We ran r2SCAN+rVV10 on AgCsTe (C2/m) and found that its formation energy is -0.76 eV/atom.
We ran a learned potential, on slabs that it relaxed and DFT didn't on GaGe3 (I-42d) (face: (0 0 1)) and found that its average surface energy of the equilibrium crystal shape from slabs relaxed with a machine-learned potential rather than DFT is 0.68 J/m^2, its surface area share of the dominant form in the equilibrium morphology (slabs relaxed by ML potential, not DFT) is 86 %, its flatness of the Wulff polyhedron based on surface slabs relaxed only with a machine-learned force field is 1.02, its elongation of the Wulff construction from slabs optimized with a machine learning interatomic potential but not with DFT is 1, its sphericity of the equilibrium crystal shape from slabs relaxed with a machine-learning potential rather than DFT is 0.89 and its A({001})/A_total in the Wulff construction (slabs relaxed by MLIP only, not DFT) is 5 %.
When BaSe2Sn2Te (P-3m1) is calculated with DD-r2SCANH with spin-orbit coupling, the theoretical bandgap is 1.10 eV.
When Ag3HgPd4 (P4/mmm) is calculated with r²SCAN, the density ρ is 12.00 g/cm³, the cohesive energy of the solid is 3.31 eV/atom and the density of states at the Fermi level is 0.183 per eV per atom.